DFT results

* tetragonal AuReN2 (gold rhenium nitride) (P4_2/mmc, No. 131), (203)-oriented surface: r²SCAN surface energy 0.5 J/m²
* Ir7PtBe2Ga6 (P4mm), (113) surface: r²SCAN surface energy 1.5 J/m²